Simulation summary

* Sb2H8IBr (P4mm): vdW-DF3-opt2 energy of formation 0.1 eV/atom
* IrSn4 (P4/nbm): PET-MAD-S 1.6 (machine-learned potential) energy of formation -0.1 eV/atom
* CaPb₂SnTeS₃ (No. 6): DFT (PBEsol) energy of formation -0.8 eV/atom
* Rh4Ag5 (I4/mmm): DFT (PBEsol) energy of formation 0.3 eV/atom